Task: estimate the transition-state theory on r2SCAN+rVV10 (no better than guessing on published processes) result for the initial uptake of Mo(CO)6 with no inhibitor on bare Mo(110) versus α-cristobalite SiO2(101) with 4.9 OCH3 per nm² (10 Pa precursor partial pressure) (remark: this method missed its lab check on sticking probabilities; first steps on ideal surfaces, not a film's selectivity; this approach missed its lab check on selectivity; uptake on Mo(110) may be too high; uptake on methoxylated cristobalite may be too low).
Answer: log10 of the uptake rate on Mo(110) over that on methoxylated cristobalite (150 °C) 15.0, log10 of the uptake rate on Mo(110) over that on methoxylated cristobalite (250 °C) 12.9 and log10 of the uptake rate on Mo(110) over that on methoxylated cristobalite (350 °C) 11.5